Calculated properties

Q: What does r²SCAN give for covellite CuS?
A: The electronic DOS at the Fermi energy is 0.28 per eV per atom.